Computed values

PET-OMat-S (machine-learned potential) predicts that intermetallic ErAuAg4 [F-43m] (remark: not the ground state) has a shear modulus (Hill average) of 19.19 GPa, a Young's modulus (Hill average) of 53.48 GPa, an elastic constant C11 of 112.4 GPa, an elastic constant C12 of 68.81 GPa, an elastic constant C44 of 17.64 GPa and a Poisson's ratio (Hill average) of 0.393. Stillinger-Weber (force field) gives HgZn6Se7 [R3m] a shear modulus (Hill average) of 25.81 GPa, a Young's modulus (Hill average) of 67.96 GPa, an elastic constant C11 of 102.3 GPa, an elastic constant C12 of 45.88 GPa, an elastic constant C13 of 40.90 GPa and an elastic constant C33 of 96.77 GPa. As measured, Se (P3121) has a shear modulus of 9 GPa, a Young's modulus of 24 GPa and a Poisson's ratio of 0.27 (trigonal, isotropic value calculated from elastic data). r2SCAN+D3(BJ) predicts that gray Se has a shear modulus (Hill average) of 10.90 GPa, a Young's modulus (Hill average) of 27.53 GPa, an energy relative to the P3221 structure of 0.00 meV/atom and a Poisson's ratio (Hill average) of 0.263. SevenNet-0 (machine-learned potential) gives LuRu2GeSi [I4mm] a shear modulus (Hill average) of 37.81 GPa, a Young's modulus (Hill average) of 104.5 GPa, an elastic constant C11 of 208.9 GPa, an elastic constant C12 of 115.2 GPa, an elastic constant C13 of 116.5 GPa and an elastic constant C33 of 212.8 GPa. PET-OMAD-S (machine-learned potential) predicts that CuGeSe2 [R-3m] has a shear modulus (Hill average) of 28.20 GPa, a Young's modulus (Hill average) of 75.70 GPa, an elastic constant C11 of 116.5 GPa, an elastic constant C12 of 60.61 GPa, an elastic constant C13 of 63.27 GPa and an elastic constant C33 of 112.2 GPa. GGA-PBEsol gives Sr2BiNbO6 [C2/m] (on the lattice of Ba2BiNbO6) a shear modulus (Hill average) of 42.64 GPa, a Young's modulus (Hill average) of 112.3 GPa, a Poisson's ratio (Hill average) of 0.317, a longitudinal speed of sound in a polycrystal of 5.087 km/s and a transverse speed of sound in a polycrystal of 2.634 km/s. PET-OMAD-S (machine-learned potential) predicts that GaAl4P4Sb [R3m] has a shear modulus (Hill average) of 35.46 GPa, a Young's modulus (Hill average) of 91.62 GPa, an elastic constant C11 of 123.6 GPa, an elastic constant C12 of 52.15 GPa, an elastic constant C13 of 41.06 GPa and an elastic constant C33 of 145.2 GPa. PET-OMat-S (machine-learned potential) gives Sc3As2Te [P6_3/mmc] a shear modulus (Hill average) of 47.66 GPa, a Young's modulus (Hill average) of 118.0 GPa, an elastic constant C11 of 131.1 GPa, an elastic constant C12 of 43.31 GPa, an elastic constant C13 of 51.76 GPa and an elastic constant C33 of 120.9 GPa. EAM (force field) predicts that intermetallic WTiCo8Al2 [P3m1] has a shear modulus (Hill average) of 54.14 GPa, a Young's modulus (Hill average) of 145.3 GPa, an elastic constant C11 of 245.0 GPa, an elastic constant C12 of 117.1 GPa, an elastic constant C13 of 104.8 GPa and an elastic constant C33 of 235.2 GPa. PET-MAD-S 1.6 (machine-learned potential) predicts that MgCdSi2As4 [Aem2] has a shear modulus (Hill average) of 28.53 GPa, a Young's modulus (Hill average) of 73.56 GPa, a highest zone-centre vibration of the computed cell of 404.3 cm⁻¹, an energy relative to the I-4 order of 43.27 meV/atom, a Poisson's ratio (Hill average) of 0.289 and a longitudinal speed of sound in a polycrystal of 4.745 km/s. PET-OMat-S (machine-learned potential) predicts that intermetallic NiAgIr6 [P4/mmm] (on the lattice of PtAgIr6) has a shear modulus (Hill average) of 95.80 GPa, a Young's modulus (Hill average) of 251.2 GPa, an elastic constant C11 of 322.8 GPa, an elastic constant C12 of 175.9 GPa, an elastic constant C13 of 168.5 GPa and an elastic constant C33 of 321.5 GPa. rev-vdW-DF2 predicts that KHCl2 [P2_1/m] (on the lattice of TlHCl2) has a shear modulus (Hill average) of 3.66 GPa, a Young's modulus (Hill average) of 9.31 GPa and a Poisson's ratio (Hill average) of 0.273. MACE-MPA-0 (machine-learned potential) predicts that intermetallic SrCd2Bi2 [P-3m1] has a shear modulus (Hill average) of 7.20 GPa, a Young's modulus (Hill average) of 20.01 GPa, an elastic constant C11 of 48.12 GPa, an elastic constant C12 of 22.72 GPa, an elastic constant C13 of 20.06 GPa and an elastic constant C33 of 51.16 GPa. PET-OMAD-S (machine-learned potential) gives intermetallic Mg4LaZn [Pmma] a shear modulus (Hill average) of 19.21 GPa, a Young's modulus (Hill average) of 49.70 GPa, a Poisson's ratio (Hill average) of 0.294, a longitudinal speed of sound in a polycrystal of 4.324 km/s, a transverse speed of sound in a polycrystal of 2.336 km/s and an elastic Debye temperature of 270.2 K. r²SCAN gives the lead tin mercury selenide Pb3Sn2HgSe6 [C2/m] a shear modulus (Hill average) of 20.88 GPa, a Young's modulus (Hill average) of 53.31 GPa, a Poisson's ratio (Hill average) of 0.276, a longitudinal speed of sound in a polycrystal of 2.986 km/s and a transverse speed of sound in a polycrystal of 1.660 km/s. SevenNet-l3i5 (machine-learned potential) gives the molybdenum gallium carbide Mo2Ga2C [P6_3/mmc] a shear modulus (Hill average) of 33.03 GPa, a Young's modulus (Hill average) of 92.23 GPa, an elastic constant C11 of 204.5 GPa, an elastic constant C12 of 110.8 GPa, an elastic constant C13 of 113.5 GPa and an elastic constant C33 of 256.1 GPa. PET-OMAD-S (machine-learned potential) gives intermetallic GaInBi2 [Ama2] a shear modulus (Hill average) of 14.92 GPa, a Young's modulus (Hill average) of 39.43 GPa, a Poisson's ratio (Hill average) of 0.321, a longitudinal speed of sound in a polycrystal of 2.803 km/s, a transverse speed of sound in a polycrystal of 1.439 km/s and an elastic Debye temperature of 147.1 K. PET-OMat-S (machine-learned potential) gives Ga2In2Te5Se [P1] a shear modulus (Hill average) of 12.63 GPa, a Young's modulus (Hill average) of 31.10 GPa, a Poisson's ratio (Hill average) of 0.232, a longitudinal speed of sound in a polycrystal of 2.627 km/s, a transverse speed of sound in a polycrystal of 1.552 km/s and an elastic Debye temperature of 157.4 K. MACE-MPA-0 (machine-learned potential) predicts that intermetallic RuCuZn2 [P4_2/mmc] has a shear modulus (Hill average) of 44.12 GPa, a Young's modulus (Hill average) of 119.9 GPa, a highest zone-centre vibration of the computed cell of 232.8 cm⁻¹, an energy relative to the Fm-3m order of -37.89 meV/atom and a Poisson's ratio (Hill average) of 0.359. PET-OMat-S (machine-learned potential) predicts that AgPdSn [F-43m] has a shear modulus (Hill average) of 6.32 GPa, a Young's modulus (Hill average) of 18.50 GPa, an elastic constant C11 of 92.17 GPa, an elastic constant C12 of 78.20 GPa, an elastic constant C44 of 5.92 GPa and a Poisson's ratio (Hill average) of 0.463. PET-OMat-S (machine-learned potential) predicts that CuLi8 [I4/mmm] has a shear modulus (Hill average) of 7.47 GPa, a Young's modulus (Hill average) of 19.61 GPa, an elastic constant C11 of 29.61 GPa, an elastic constant C12 of 7.85 GPa, an elastic constant C13 of 14.99 GPa and an elastic constant C33 of 22.63 GPa. MACE-MPA-0 (machine-learned potential) predicts that the scandium titanium bismuth antimonide Sc2Ti2BiSb [Cmcm] has a shear modulus (Hill average) of 40.08 GPa, a Young's modulus (Hill average) of 102.3 GPa, a highest zone-centre vibration of the computed cell of 203.2 cm⁻¹, an energy relative to the I4mm order of 4.847 meV/atom, a Poisson's ratio (Hill average) of 0.276 and a longitudinal speed of sound in a polycrystal of 4.420 km/s. vdW-DF-C09 predicts that the barium calcium telluride BaCaTe2 [P4/mmm] has a shear modulus (Hill average) of 23.16 GPa, a Young's modulus (Hill average) of 58.34 GPa, an elastic constant C11 of 69.66 GPa, an elastic constant C12 of 42.76 GPa and an elastic constant C13 of 10.23 GPa. SevenNet-0 (machine-learned potential) predicts that YNi3B2 [P6/mmm] (on the lattice of YRh3B2) has a shear modulus (Hill average) of 49.04 GPa, a Young's modulus (Hill average) of 125.7 GPa, an elastic constant C11 of 170.0 GPa, an elastic constant C12 of 55.78 GPa, an elastic constant C13 of 73.44 GPa and an elastic constant C33 of 123.5 GPa.